We ran DFT-r2SCAN on gamma-Rh2SrAs2(103) and found that its surface energy γ is 0.7 J m-2. When triclinic Ti2ON2(1-31) (P1, no. 1) is calculated with DFT-r2SCAN, the surface energy γ is 1.2 J m-2. We ran DFT-r2SCAN on hexagonal AlV4GeC2(20-21) (P-6m2, no. 187) and found that its surface energy γ is 2.2 J m-2. We ran r²SCAN+rVV10 on stannite-type HgCu2GeTe4(001) and found that its surface energy γ is 0.5 J m-2.